Computed values

Compound  Symmetry  System  Theory  Remark  Result
Au₅Cd₄  I4/mmm, No. 139  cell parameters taken from Au₅Ag₄  r²SCAN  -  density of states within about 0.2 eV of the Fermi level 0.274 states/eV per atom
AsMn₃  Cmcm, No. 63  -  r²SCAN  not the ground state  density of states within about 0.2 eV of the Fermi level 0.678 states/eV per atom; spin polarisation near the Fermi level -34.14 %; largest spin moment on one atom 4.050 μB